Computed values

We ran transition-state theory on HSE06-D3(BJ)//r2SCAN+rVV10 on the reaction MoCl5 → MoCl4* + Cl* on aminated m-HfO2(001) with 3.8 bridging NH2/nm² and 3.8 bridging OH/nm² (in-plane cell area 1.06 nm², pressure of the gas 10 Pa) (remark: r2SCAN+rVV10 missed its lab check on sticking probabilities; a higher saddle may lie on the way; an unconfirmed saddle; the adsorbed molecule has a nearly broken bond; the saddle may be that of another motion; the slab has a lower form; with estimated vibrations) and found that its log10 of the rate constant of the reaction from the adsorbed state in s⁻¹ (250 °C) is 12.9.